Calculated properties

Task: estimate the HSE06 result for the B-vacancy pair (B_C–Va_C) in 4H-carborundum (4H polytype, charge 0, spin 1/2, on the quasi-cubic site of C and the quasi-cubic site of C, about C1 symmetry, nucleus: B with 4 Si at 1.92 to 1.96 Å, part of the defect, 3.53 Å from the atom with the most spin).
Answer: e²qQ/h for ¹¹B 0.76 MHz, electric field gradient asymmetry parameter 0.37, Voronoi spin population of the atom 0.003 electrons and p-orbital spin population in the atom's PAW sphere 0.002 electrons

Task: estimate the DD-RSH-CAM + a hydrogenic model with r2SCAN's band mass result for Zn on In's site in In3AlAs4 (P-43m) (an ordered alloy) (remark: spin-orbit coupling matters here, and is left out; this method missed its lab check).
Answer: (0/-) level relative to the valence band maximum 0.04 eV and (0/-) level's depth below the conduction band minimum 1.11 eV

Task: estimate the LC-ωPBE-D3(BJ)/SMD//B3LYP-D4 result for the transformation of CH3C(O)OOH plus SiH(OH)(NH2)(SiH3) into CH3COOH plus Si(OH)2(NH2)(SiH3) under aqueous conditions (1 M undissociated species in pure water, implicit solvent only) (remark: checked against only a few measurements).
Answer: free-energy change ΔG from reactants to products at 25 °C -447.9 kJ mol⁻¹

Task: estimate the binary-encounter-Bethe (BEB) theory on Hartree-Fock orbitals with an ωB97M-V threshold result for gaseous ZrO(OH)2 (name: dihydroxooxozirconium) (remark: not checked against measurements; Hartree-Fock's electronic state may differ from DFT's).
Answer: k_ion (Maxwellian electrons, k_BT = 2 eV) 1.7e-16 m³/s, k_ion (Maxwellian electrons, k_BT = 3 eV) 1.5e-15 m³/s, k_ion (Maxwellian electrons, k_BT = 5 eV) 1.1e-14 m³/s and k_ion (Maxwellian electrons, k_BT = 10 eV) 5.8e-14 m³/s

Task: estimate the HSEsol result for Y replacing Sn (Y_Sn) in rutile stannic oxide (charge-state-specific ground-state geometry) (remark: not checked against measurements).
Answer: lowest principal value of the force dipole tensor at defect charge q = -1, Fermi level at the top of the valence band (positive when it dilates the crystal) 9.4 eV, middle principal elastic dipole moment at charge -1, Fermi level at VBM (sign convention: positive expands the crystal) 16.3 eV and highest elastic dipole principal value for the defect with charge -1, Fermi level at the top of the valence band (expansion positive) 16.6 eV

Q: What does PBEsol give for w-Ga0.75Sc0.25N:Y with Y at 4.17% of cation sites (no applied stress, one SQS realization with cell contents Ga34Sc12Y2N48, uniformly poled (one domain)) (remark: not checked against measurements)?
A: The e33 is 1.69 C m⁻², the e31 is -0.53 C m⁻², the e15 is -0.28 C m⁻² and the effective e31 of a clamped film is -1.38 C m⁻².

Task: estimate the B3LYP-D4/C-PCM with no outer waters result for aqueous [TiO2Cl(OH)]²⁻ (tetrahedral, singlet).
Answer: r(O–H) for the most positive H 0.968 Å, zero-point energy 48.6 kJ mol⁻¹ and titanium coordination number (CN) 4

Task: estimate the ωB97X-D3(BJ) result for gaseous In(SH) (name: (sulfanyl)indium).
Answer: harmonic vibrational frequency of mode 1 of 3 (ascending order) 318 cm-1, harmonic vibrational frequency of mode 2 of 3 (ascending order) 485 cm-1 and harmonic vibrational frequency of mode 3 of 3 (ascending order) 2732 cm-1

Task: estimate the LAK result for CrB-type NbB (Cmcm) (r2SCAN structure, axes c < a < b).
Answer: resistivity–mean free path product for transport along a, constant-λ approximation 19.3 ×10⁻¹⁶ Ω m², (ρ₀λ)_b, constant mean free path 13.1 ×10⁻¹⁶ Ω m², ρλ along the c axis at constant λ 12.6 ×10⁻¹⁶ Ω m² and ρ_0λ from the directionally averaged conductivity in the constant-mean-free-path approximation 14.5 ×10⁻¹⁶ Ω m²

Q: What does HSE06-D3//r2SCAN+rVV10 give for PH3/Si(110):H, with each top-layer Si bonded to a single H (undissociated, 0.80 molecules/nm²) (remark: not checked against measurements)?
A: The adsorption energy, defined as E(adsorbate/surface) − E(surface) − E(free adsorbate) is -0.20 eV.

Q: What does LAK + Landauer transport give for the Σ39 (752)[-111] symmetric tilt grain boundary in bcc Nb (remark: the same calculation in r2SCAN missed its lab check)?
A: The specific resistance is 0.609 fΩ m², the mean electron reflectance is 53.0 % and the ballistic Landauer conductance per unit area is 0.8696 ×10¹⁵ S/m².

Q: What does r2SCAN give for an O atom (bonded to 3 In; 3.70 Å from the defect) at an O vacancy (charge 0; the missing O was bonded to 2 In and 1 Zn; nearest metals In at 1.7 Å, Zn at 1.8 Å, In at 1.9 Å, In at 3.3 Å and Zn at 3.3 Å) in amorphous In-Ga-Zn-O (In:Ga:Zn = 3:1:1) (remark: not checked against measurements; a learned potential made the glass; it may ionize in a larger cell; includes a lasting rearrangement of the glass; with the core hole its sign may differ)?
A: The O 1s binding energy shift in the initial-state approximation, relative to the O mean in the pristine film is -0.32 eV and the initial-state contribution to the O 1s binding energy shift, referenced to the same atom with no defect present is 0.21 eV.